Computed values

NaLa3SiS7 (P63) by DFT-r2SCAN -> mean Bader basin volume (Na) 7.8 Å³, mean Bader basin volume (La) 21.1 Å³, mean Bader basin volume (Si) 5.5 Å³, mean Bader basin volume (S) 28.6 Å³
KPdPSe4 (I4/mcm) by r2SCAN+rVV10 shifted to the HSE06 gap -> refractive index at 589 nm (across c) 2.30, refractive index at 589 nm (along c) 3.05